DFT results

r2SCAN meta-GGA run on Cs4CI3 (R-3m), (02-21) slab finished: surface formation energy = 0.1 J/m²
r2SCAN meta-GGA run on Ag7Ti (Fm-3m), (331) slab finished: surface formation energy = 1.1 J/m²
r2SCAN meta-GGA run on AlInMnCrTi4 (R3m), (01-12) slab finished: surface formation energy = 2.1 J/m²
r2SCAN meta-GGA run on CoSe2 (Pbca), (001) slab finished: surface formation energy = 0.4 J/m²
r2SCAN+rVV10 run on BiLiSe2 (R-3m), (10-14) slab finished: surface formation energy = 0.4 J/m²
r2SCAN meta-GGA run on Zr2SbP (P6_3/mmc), (10-13) slab finished: surface formation energy = 1.4 J/m²
r2SCAN+rVV10 run on Co2SnBr6 (I4mm), (001) surface (remark: perhaps lowered by a distortion) finished: surface formation energy = 0.2 J/m²
r2SCAN+rVV10 run on Sn2InSb (Pmmn), (012) slab finished: surface formation energy = 0.7 J/m²